DFT results

Formula & System & Functional & Remark & ⁷¹Ga C_Q [MHz] & η$_{Q}$ \\
\hline
amorphous In-Ga-Zn oxide (In:Ga:Zn = 2:3:1) & Ga atom (bonded to 4 O; 2.89 Å from the defect) at interstitial H (charge -1; as H on metal; nearest metals Ga at 1.6 Å, In at 1.9 Å, Ga at 2.9 Å, In at 3.3 Å and Ga at 3.4 Å) & r2SCAN & such values missed their lab check; a learned potential made the glass; usually not the lowest form at this charge; includes a lasting rearrangement of the glass & 15.9 & 0.44 \\